DFT results

At the r²SCAN+rVV10 on rescaled r²SCAN geometries level, the bound Br–vacancy pair, with the vacancy on the Si site, in cubic RuSi (Pm-3m) (remark: not checked against measurements; the small cell strains the interstitial, raising its energy) shows a log10 of the vacancy concentration per host atom required to trap 50% of the Br at 100 °C of -82.0, a log10 of the vacancy concentration per host atom required to trap 50% of the Br at 400 °C of -45.3 and a log10 of the vacancy concentration per host atom required to trap 50% of the Br at 800 °C of -28.1.

At the HSE level, Cu_Mg in cubic MgO (Fm-3m) (total magnetic moment 1 μB for q = 0 and 0 μB for q = -1) (remark: such energies were too low in their lab check) shows a vertical luminescence energy for conduction-band electron capture, initial defect charge 0 of 1.31 eV, an E_opt (vertical), electron photoionization to the conduction band from charge -1 of 4.12 eV, a classical (Franck-Condon) emission energy for radiative hole capture at charge -1 of 2.42 eV and a Franck-Condon photoionization energy for hole release from charge 0 of 5.23 eV.

According to RPBE, diffusion of the Ni self-interstitial along the coincidence interface of NiAl(110) with O-terminated α-quartz SiO2(0001) (surface cell ratio 15:8, misorientation 30°, ε1 = 2.9% and ε2 = 0.8% in SiO2) (remark: the same calculation in r2SCAN missed its lab check; an idealized interface; metastable, as the host can rebuild around the defect) has a segregation energy relative to the same defect in bulk NiAl (negative = favourable) of -3.44 eV.

At the PBEsol on HSE06 geometries level, the Si_N-Ti_Si complex in beta-Si3N4 (P63/m) (charge +3, spin 1, on the N site with 3 Si at a mean 1.74 Å, about Cs symmetry) shows a total nitrogen spin population of 0.17 electrons, a total silicon spin population of 0.20 electrons and a total titanium spin population of 1.63 electrons.

According to r²SCAN+rVV10, the band of the symmetric Ru-C stretch of CH2 bonded to C and three Ru (mixed with the skeletal bend at Ru bonded to C and 9 Ru; one mode per cell) at the reacting site before the step Et* → CH2=CH2* + H* (earlier: Et is adsorbed alone) on Ru(0001) (clean) (computational cell 1.0 nm² in area) (remark: not checked against measurements) has an integrated IR absorption intensity per cell, polarised along the surface normal of 0.3 km/mol.

At the PBE0-D3(BJ) on r²SCAN+rVV10 geometries level, one triplet O2 molecule in vitreous Al2O3 (most stable location in one simulation box, center-to-nearest-atom distance in undisturbed glass: 2.23 Å, shortest O···O contact: 2.41 Å) (remark: not checked against measurements; a learned potential made the glass; the search can miss sites where the gas takes an electron or reacts) shows an incorporation energy E_inc (free-gas reference, negative means bound) of 0.73 eV.

At the r²SCAN level, an O atom (bonded to 2 In and 1 Ga; 2.77 Å from the defect) at an O vacancy holding one H (charge -1; as H on metal; the missing O was bonded to 2 In and 1 Ga; nearest metals In at 1.6 Å, In at 2.1 Å, Ga at 2.4 Å, Zn at 3.6 Å and In at 3.9 Å) in amorphous multicomponent oxide with In, Ga and Zn cations in a mole ratio of 10:1:1 (remark: not checked against measurements; a learned potential made the glass; it may ionize in a larger cell; metals trap two of the electrons, and in HSE06 such forms are almost never as stable as charge +1; without the cell's charged background, about 0.2 eV higher per unit of positive charge; with the core hole its sign may differ) shows an initial-state contribution to the O 1s binding energy shift from the average over O atoms in the defect-free film of -0.06 eV and a change in the atom's initial-state O 1s binding energy on introducing the defect of -0.04 eV.

According to PBEsol on rescaled r²SCAN geometries, brittle cleavage along a (001) sheet of Al solutes occupying Mo lattice sites in tetragonal MoSi2 (I4/mmm) (C11b, Al areal density 2.44 atoms/nm², i.e. 1 per 4 primitive cells of the cleavage plane, no net charge, cleavage between layers separated by 1.33 Å, symmetric Si termination) (remark: not checked against measurements) has a change in relaxed ideal work of fracture per Al atom (energy at the new surface minus that in the bulk, negative if embrittling) of -1.77 eV, a relative change in relaxed work of separation with respect to the pure crystal of -13.2 % and a Griffith work of fracture after relaxation (both fracture surfaces together) of 4.58 J/m2.

According to PBEsol on r²SCAN geometries, lithium in place of an tungsten atom in amorphous Ni55W45 (mean across local environments, one per site) (remark: not checked against measurements; a learned potential made the glass; only 1 site gave a value; sites were chosen for an easy hop of the host's atom) has a vacancy binding energy, E_b, with a neighbouring W vacancy (positive if attractive) of 0.01 eV and a migration barrier into a neighboring W vacancy of 0.19 eV.

According to r²SCAN, an In atom (bonded to 6 O; 3.38 Å from the defect) at an O vacancy holding one H (charge +1; as H on metal; the missing O was bonded to 2 In and 1 Ga; nearest metals Ga at 1.9 Å, In at 2.3 Å, In at 2.6 Å, In at 3.2 Å and In at 3.4 Å) in amorphous ternary oxide containing indium and gallium in a mole ratio of 2 to 1 (remark: such values missed their lab check, which had only other elements; a learned potential made the glass) has a nuclear quadrupole interaction constant C_Q(¹¹⁵In) of -199 MHz and an EFG tensor asymmetry of 0.85.

According to HISS, V_Zn in cubic ZnTe (total magnetic moment 1 μB for q = -1 and 0 μB for q = -2) (remark: this method missed its lab check) has a transition level ε(-1/-2) measured from the VBM of 0.56 eV and a transition level ε(-1/-2) measured down from the CBM of 2.08 eV.

At the HISS level, N on O's site in amorphous Ga-Zn oxide (Ga:Zn = 2:1) (at an O site originally bonded to Ga at 1.94 Å, Zn at 1.97 Å, Zn at 1.98 Å, Ga at 2.13 Å) (remark: a learned potential made the glass; not checked against measurements, and a related check on crystals missed; a single hole may be bound too weakly; one site in one model; includes a lasting rearrangement of the glass) shows a transition level ε(+1/0) measured down from the CBM of 1.80 eV and a transition level ε(+1/0) measured from the VBM of 2.21 eV.

At the r²SCAN+rVV10 level, the reaction H2Se(g) → SeH* + H* (dissociative adsorption; SeH goes to the Ga atom and H to the As atom) at two bonded surface atoms (bare Ga and bare As) on clean GaAs(110) surface (slab model with a 1.35 nm² lateral cell) (remark: this method missed its lab check on barriers) shows an activation energy from the adsorbed state of 0.77 eV, a TS energy vs. separated reactants of -0.11 eV and a reverse barrier of 1.01 eV.

At the PBEsol ΔSCF on r²SCAN+rVV10 geometries level, an N atom (in C7H17HfN2O2; bonded to 2 C and Hf; one of 2 alike) of the adsorbed product of the step O-Hf(NEtMe)3* + HCOOH → O-Hf(NEtMe)2(O2CH)* + HNEtMe (earlier: Hf(NEtMe)4 binds at O-H and loses NEtMe as HNEtMe) on α-cristobalite SiO2(101) with 4.9 single silanols per nm² (coverage 0.61 per nm²) (remark: not checked against measurements; the product may have lower forms) shows a XPS chemical shift of N 1s referenced to N bonded to 2 C and one Hf in TEMAHf vapor of 0.54 eV.

At the DD-RSH-CAM level, Cr on Zn's site in MgZn7Se8 (F-43m) (an ordered alloy, on the 4b site with 4 Se neighbours at a mean 2.47 Å) shows a d_NN(Cr–Se) at q = +1 of 2.43 Å, a Cr off-site displacement, q = +1 of 0.08 Å, a d_NN(Cr–Se) at q = 0 of 2.52 Å, a Cr off-site displacement, q = 0 of 0.02 Å, a d_NN(Cr–Se) at q = -1 of 2.57 Å and a Cr off-site displacement, q = -1 of 0.00 Å.

According to r²SCAN+rVV10 on rescaled rev-vdW-DF2 geometries, a single Ir_Al defect 1.1 Å beneath the Al-terminated Al3Ta(110) surface (remark: the same calculation in rev-vdW-DF2 missed its lab check on pure metals) has a substitutional energy of Ir at the Al site (μ_Ir and μ_Al from the pure solids) of -0.13 eV and an E_seg (vs. equivalent site 4.0 Å deep, negative when this site is preferred) of -0.78 eV.

According to r²SCAN+rVV10, a C atom (bonded to H and 2 O, and to O of the surface) of intact adsorbed HCOOH on clean wurtzite ZnO(10-10) (areal coverage of 0.75 per square nanometer) (remark: at best metastable, as a reacted form is lower) has an interatomic distance between bonded C and H atoms of 1.10 Å, a shortest C-O bond distance of 1.31 Å, a longest C–O bond of 1.46 Å, a carbon–oxygen bond distance to the surface of 1.47 Å and a vertical offset Δz from the highest non-H atom of the pre-adsorption surface of 1.2 Å.

According to ωB97X-D3(BJ), the gas-phase reaction Hf(CH3O)3Cp + B(OH)(OSiH3)2 → Hf(OB(OSiH3)2)(CH3O)2Cp + CH3OH (second reactant: a molecular model of boron's hydroxyl; surface modeled: silica) has a 298 K reaction entropy at 1 bar of -29.5 J/(mol K).

According to r²SCAN+rVV10, a freestanding (111)-oriented nonpolar Pbcn Hf0.5Zr0.5O2 thin film with a thickness of 5 cation layers (hkl relative to a 4.9 Å × 5.7 Å × 5.2 Å cell, alternating Hf and Zr cation planes, each surface covered with 1 HF per 48 Å² cell) (remark: not checked against measurements; the bare film is only metastable; it may have no barrier to the lower form; sensitive to the arrangement of H; only metastable) has an ionization potential change ΔI compared with the bare slab (bulk valence band top to vacuum level, both faces averaged) of 0.27 eV.

According to r²SCAN on r²SCAN+rVV10 geometries, the adsorbed product of the step O-H* + O-AlMe2* → (O)2AlMe* + CH4 (earlier: AlMe3 monomer binds at O-H and loses Me as CH4) on a-Ta2O5 (4.7 OH/nm²) (areal coverage of 0.79 per square nanometer) (remark: one small patch, and a learned potential made the glass; the surface is metastable, as it has a lower form; the product may have lower forms) has an adsorbate-induced vacuum level shift relative to the adsorbate-free surface of 0.44 eV.

According to r²SCAN+rVV10, an O atom (bonded to C, and to Ta of the surface) of intact adsorbed EtCOOH on bare cubic TaN(100), distorted (coverage 0.65 per nm²) (remark: the thin slab distorts; the surface is metastable, as it has a lower form; at best metastable, as a reacted form is lower) has an interatomic distance between bonded O and C atoms of 1.34 Å, an oxygen–tantalum bond distance to the surface of 2.09 Å and a vertical offset Δz from the highest non-H atom of the pre-adsorption surface of 1.5 Å.

At the ωB97M-V//r²SCAN+rVV10 level, the reaction Y* + 3 F* + 3 Si(CH3)3(OCH3)(g) → Y vacancy + Y(OCH3)3(g) + 3 SiF(CH3)3(g) at a top Y atom (originally bonded to 3 O and 3 F) on fluorinated bixbyite Y2O3(111) with 3.1 F/nm² (periodic surface cell, 1.94 nm² in area) (remark: r2SCAN+rVV10 missed its lab check on which materials etch) shows an overall reaction energy per atom removed of 9.19 eV.

At the DD-PBE0 on HSE06 geometries level, the Li_Ga-V_O complex in β-Ga2O3 (C2/m) (charge +2, spin 1, on the Ga site with 4 O at a mean 1.84 Å and the O site with 3 Ga at a mean 1.91 Å, about Cs symmetry, nucleus: Ga with 6 O at 1.92 to 2.06 Å, 2.02 Å from the atom with the most spin, mean of 2 alike) (remark: the isotropic part lacks core polarization) shows an isotropic hf interaction constant a of ⁶⁹Ga of -26.1 MHz and a ⁶⁹Ga anisotropic hyperfine parameter b (A∥ = a + 2b) of -0.24 MHz.

According to r²SCAN ΔSCF on r²SCAN+rVV10 geometries, a surface Ge atom (bonded to 3 Ge, and to F of the adsorbate; 0.5 Å below the adsorbate-free surface's top heavy atom; one of 2 alike) beside the adsorbed product of the step WF5* → WF4* + F* (earlier: WF6 dissociates at its bond to F) on bare Ge(100) p(2×2) surface with tilted dimers (areal coverage of 0.78 per square nanometer) (remark: its lab check passed, but had no case like this; a 3p hole stands in for the 3d one; the product may have lower forms; less sure, as electrons probably drifted into a level that the hole pulls down) has a Ge 3d5/2 binding energy (referenced to the vacuum level of the adsorbate-free surface, calibrated to one measured line) of 34.18 eV, a Ge 3d5/2 relative binding energy (substrate line set to zero) of 0.38 eV and a Ge 3d5/2 XPS shift due to final-state effects, measured from the substrate's own peak of 0.30 eV.